Crystal, System, Theory, Remark, "log k (base 10, k in s⁻¹) for the surface reaction from the adsorbed state at 250 °C"
bare W(110), "reaction HfCl4 → HfCl3* + Cl* at a full inhibitor layer of butylsilane (bound by SiH3(nBu) → SiC4H11* + ½ H2; 4.7 per nm²), less one molecule per cell,, 1.48 nm² cell, gas at 10 Pa", transition-state theory on rev-vdW-DF2//r²SCAN+rVV10, "not checked against measurements; from a constrained structure, not a true saddle; the reference layer relaxed to a lower form; the top may be a constrained point on the way into the layer; with estimated vibrations", 5.2
amorphous MoO3 with 4.1 OH per nm² (a model of molybdenum's native oxide), "reaction Ru(tmm)(CO)3 → Ru(tmm)(CO)2* + CO (Ru(tmm)(CO)3 = tricarbonyl(trimethylenemethane)ruthenium) at a full inhibitor layer of bis(dimethylamino)dimethylsilane (bound by SiMe2(NMe2)2 + H* → SiC4H12N* + C2H7N; 2.0 per nm²), less one molecule per cell,, 1.46 nm² cell, gas at 10 Pa", transition-state theory on HSE06-D3(BJ)//r²SCAN+rVV10, not checked against measurements; an unconfirmed saddle; one patch of a glass that a learned potential made; with estimated vibrations, -5.8